DFT results

Calculations on Fr2NaAsBr6 (110) in Fm-3m (film thickness 7.8 Å) with DFT-r2SCAN yield an electron affinity of 3.13 eV.